First-principles data

crystal, symmetry, system, method, remark, result
"silanol-terminated SiO₂ (α-cristobalite, (101) face) with 4.9 single ≡Si–OH sites per nm²", -, "W atom (in C10H24N3W; bonded to 3 N, and to O of the surface) of the adsorbed product of the step O-H* + W(NtBu)2(NMe2)2 → O-W(NtBu)2(NMe2)* + HNMe2, adsorbate coverage of 0.61 per nm²", r2SCAN ΔSCF on r2SCAN+rVV10 geometries, "its lab check passed, but had no case like this; its calibration, in a metal, may not carry over; the product may have lower forms; less sure for a transition metal in a compound", "W 4f7/2 binding energy (referenced to the vacuum level of the adsorbate-free surface, calibrated to one measured line) 39.04 eV"
underdense amorphous InGaZnO₄ of density 4.75 g/cm³, -, "O atom (bonded to 2 In and 2 Ga; 3.16 Å from the defect) at interstitial H (charge -1; as H on metal; nearest metals Ga at 1.6 Å, In at 2.6 Å, Zn at 2.7 Å, In at 3.4 Å and Ga at 3.6 Å)", HSE06 on r2SCAN geometries, "such values missed their lab check; a learned potential made the glass; usually not the lowest form at this charge; the sign means little, as η is near 1", ¹⁷O quadrupolar coupling constant C_Q 3.75 MHz
bare Ru(0001), -, "ordered monolayer of the alkyne C8H6 (R-C≡CH → RCC* + ½ H2, R = phenyl)", r2SCAN+rVV10 on rev-vdW-DF2 geometries, "not checked against measurements; a small difference, which magnifies errors", grafting energy per additional molecule between grafting densities of 3.17 and 3.97 nm⁻² (negative = favourable) -3.1 eV; grafting energy per additional molecule between grafting densities of 3.97 and 4.54 nm⁻² (negative = favourable) -2.2 eV
wurtzite-type AlN with scandium substituted on 8.33% of the cation sites, -, "fully relaxed, single Al₄₄Sc₄N₄₈ SQS", r2SCAN+rVV10, -, "ε11^S (static, ⊥ c) 8.18; ε∥(0) for E ∥ c at fixed strain 9.98"
aqueous reaction H2O + H14Si9 (SMILES [SiH2]1[SiH]2[SiH2][SiH]3[SiH2][SiH]1[SiH2][SiH]3[SiH2]2) → H14OSi9 (SMILES O[Si]12[SiH2][SiH]3[SiH2][SiH]([SiH2][SiH]1[SiH2]3)[SiH2]2) + H2, -, "un-ionized molecules at 1 M in pure water, without explicit solvation", DLPNO-CCSD(T)/CBS//B3LYP-D4 plus ωB97M-V/SMD solvation, checked against only a few measurements, change in Gibbs energy on reaction at 25 °C -34.0 kJ/mol
"SiH₄ on Si₀.₅Ge₀.₅(100) with Si–OH and Ge–H on every dimer, arranged on alternate sides of the row", -, "intact molecule, surface coverage 0.82 nm^-2", RPA+rSE@PBEsol//r2SCAN+rVV10, not checked against measurements; one random arrangement of the alloy, Ead (negative values indicate attraction to the surface) -0.31 eV
copper, Fm-3m, substitutional molybdenum (Mo_Cu), r²SCAN, its electronic state is unsure, "relaxation volume V_rel calculated with a supercell of 216 lattice sites 5.8 Å^3; shortest defect–Cu distance 2.57 Å; Q_Bader(Mo), defect atom 0.55 e"
alpha-alumina, R-3c, "hydrogen-vacancy pair (Hᵢ–V_Al), charge -1, spin 1/2, about C1 symmetry, nucleus: Al with 6 O at 1.85 to 1.97 Å, 3.99 Å from the atom with the most spin", HSE, -, e²qQ/h of ²⁷Al 2.72 MHz; asymmetry parameter of the electric-field-gradient (EFG) tensor 0.63; net spin within the atom's Voronoi cell 0.006 electrons; s-projected spin magnetization within the atom's PAW sphere 0.001 electrons; Np↑ − Np↓ in the atom's PAW sphere 0.003 electrons; Nd↑ − Nd↓ in the atom's PAW sphere 0.002 electrons
a-HfO₂ (6.7 F/nm²), -, surface Hf atom (bonded to 5 O and F; 3.2 Å below the surface's top heavy atom; one of 2 alike), r2SCAN on r2SCAN+rVV10 geometries, "one small patch, and a learned potential made the glass; the surface is metastable, as it has a lower form", "Bader effective charge of hafnium in the ground state 2.65 e; QTAIM charge of Hf in the presence of the core hole, including the hole's charge 2.80 e; max–min spread in initial-state Hf 4f7/2 chemical shifts among like atoms 0.06 eV"
"wz-AlN:Ga,La with 12.5% Ga and 12.5% La as percentages of all cation sites", -, "fully relaxed, single Al₃₆Ga₆La₆N₄₈ SQS", HSE, the same calculation in r2SCAN+rVV10 missed its lab check, ε∞ perpendicular to c 4.88; ion-clamped dielectric constant parallel to c 4.99
disilicon dinitride oxide, Cmc2₁, "carbon dopant on a nitrogen site (C_N), charge 0, spin 1/2, about C1 symmetry, nucleus: Si with 1 O at 1.63 Å, 2 N at 1.72 to 1.73 Å and 1 C at 1.80 Å, 1.8 Å from the atom with the most spin, mean of 2 alike", HSE, -, net spin within the atom's Voronoi cell 0.016 electrons; s-projected spin magnetization within the atom's PAW sphere -0.004 electrons; Np↑ − Np↓ in the atom's PAW sphere -0.005 electrons; Nd↑ − Nd↓ in the atom's PAW sphere 0.009 electrons
gaseous Zr(OMe)3, -, name: trimethoxozirconium, ωB97M-V without VV10//ωB97X-D3(BJ), -, electric dipole moment 0.01 D
hafnium silicate, I4₁/amd, "hydrogen-fluorine pair (Hᵢ–F_O), charge 0, atom: O with 1 Si at 1.65 Å and 2 Hf at 2.09 to 2.15 Å, 2.2 Å from the defect", PBEsol ΔSCF on r2SCAN geometries, such values missed their lab check, O 1s core-level shift (CLS) referenced to the ideal bulk crystal -0.48 eV
amorphous SiO₂ capped with amorphous Y₂O₃, -, Si atom (bonded to 4 O at 1.62 to 1.66 Å; 0.2 Å into the amorphous Y2O3 from the interface) in a stack, HSE, one small model of the interface, IAO partial charge on Si in the ground state 1.70 e
homogeneous gas-phase silylation step SiH₃N(CH₃)₂ + SiH₂Cl₂ → SiH₃SiHCl₂ + HN(CH₃)₂, -, -, PBE0-D3(BJ)//ωB97X-D3(BJ), not checked against measurements, ΔH of reaction at 298 K 36.1 kJ/mol
gaseous Si(vinyl)F, -, name: fluoro(vinyl)silicon, binary-encounter-Bethe (BEB) theory on Hartree-Fock orbitals with an ωB97M-V threshold, not checked against measurements, total electron-impact ionization cross section at 10 eV 0.197 Å²; total electron-impact ionization cross section at 12 eV 0.749 Å²; total electron-impact ionization cross section at 15 eV 1.72 Å²; total electron-impact ionization cross section at 20 eV 3.38 Å²; total electron-impact ionization cross section at 30 eV 6.04 Å²; total electron-impact ionization cross section at 50 eV 8.21 Å²